| Compound | Case | Functional | Distance from the Mg solute to the nearest Ir atom [Å] | Distance from the Mg solute to the nearest Al atom [Å] | Bader charge of the Mg solute [e] | Volume of the Voronoi polyhedron around the Mg solute [Å3] |
|---|---|---|---|---|---|---|
| Mg_Al at the Σ5 (310)[001] STGB of CsCl-type IrAl | most stable site, one solute atom per 0.85 nm² | r2SCAN meta-GGA | 2.77 | 2.99 | 1.64 | 16.5 |